Simulation summary

| Compound | Space group | Theory | Calculated energy band gap [eV] |
|---|---|---|---|
| ZnMo$_3$S$_4$ | No. 1 | HSE | 1.64 |